DFT results

r²SCAN gives rubidium niobate (P4mm, #99) an absolute value of eQV_zz/h at the niobium nucleus of 110 MHz and a highest nuclear quadrupole resonance frequency of niobium of 18.3 MHz.